compound & space group & method & E_form [eV/atom] \\
\hline
GaZnGd & P6₃/mmc & SevenNet-l3i5 (machine-learned potential) & -0.57 \\